Calculated properties

At the transition-state theory with Eckart tunneling on PW6B95-D3(BJ)//ωB97X-D3(BJ) level, the protonolysis reaction Ga(CH3)3 + (CH3)3CNH2 → Ga((CH3)3CNH)(CH3)2 + CH4 in the gas phase (remark: the same calculation in ωB97M-V missed its lab check on rates) shows a log10 of the high-pressure-limit rate constant (cm³ molecule⁻¹ s⁻¹) at 100 °C of -23.6, a log10 of the high-pressure-limit rate constant (cm³ molecule⁻¹ s⁻¹) at 200 °C of -22.0, a log10 of the high-pressure-limit rate constant (cm³ molecule⁻¹ s⁻¹) at 300 °C of -20.8 and a log10 of the high-pressure-limit rate constant (cm³ molecule⁻¹ s⁻¹) at 400 °C of -19.9.
According to transition-state theory with Eckart tunneling on PBE0-D3(BJ)//ωB97X-D3(BJ), the gas-phase abstraction Ni(dmap)2 + CH3 → Ni(CH3N(CH3)CH2CH(CH2)O)(dmap) + CH4 (dmap: 1-dimethylamino-2-propoxide) (remark: not checked against measurements) has a log10 of the high-pressure-limit rate constant (cm³ molecule⁻¹ s⁻¹) at 100 °C of -17.7, a log10 of the high-pressure-limit rate constant (cm³ molecule⁻¹ s⁻¹) at 200 °C of -16.9, a log10 of the high-pressure-limit rate constant (cm³ molecule⁻¹ s⁻¹) at 300 °C of -16.3 and a log10 of the high-pressure-limit rate constant (cm³ molecule⁻¹ s⁻¹) at 400 °C of -15.8.
According to transition-state theory with Eckart tunneling on CCSD(T)//ωB97X-D3(BJ), the gas-phase protolysis Al(CH3)2Cl + CH3C(O)OH → Al(CH3C(O)O)(CH3)2 + HCl (remark: the same calculation in ωB97M-V missed its lab check on rates; overstated, as the saddle lies below the reactants) has a log10 of the high-pressure-limit rate constant (cm³ molecule⁻¹ s⁻¹) at 100 °C of -12.4, a log10 of the high-pressure-limit rate constant (cm³ molecule⁻¹ s⁻¹) at 200 °C of -12.8, a log10 of the high-pressure-limit rate constant (cm³ molecule⁻¹ s⁻¹) at 300 °C of -13.1 and a log10 of the high-pressure-limit rate constant (cm³ molecule⁻¹ s⁻¹) at 400 °C of -13.2.
According to transition-state theory with Eckart tunneling on PW6B95-D3(BJ)//ωB97X-D3(BJ), the reaction of PtF6 with HCOOH to form Pt(HCOO)F5 and HF in the gas phase (remark: the same calculation in ωB97M-V missed its lab check on rates; overstated, as the saddle lies below the reactants; strong spin-orbit coupling is left out) has a log10 of the high-pressure-limit rate constant (cm³ molecule⁻¹ s⁻¹) at 100 °C of -12.9, a log10 of the high-pressure-limit rate constant (cm³ molecule⁻¹ s⁻¹) at 200 °C of -12.8, a log10 of the high-pressure-limit rate constant (cm³ molecule⁻¹ s⁻¹) at 300 °C of -12.7 and a log10 of the high-pressure-limit rate constant (cm³ molecule⁻¹ s⁻¹) at 400 °C of -12.5.